Calculated properties

[LAK] monoclinic SnGe2O6 (001) (C2/c), 10.6 Å slab: electron affinity (EA) = 5.6 eV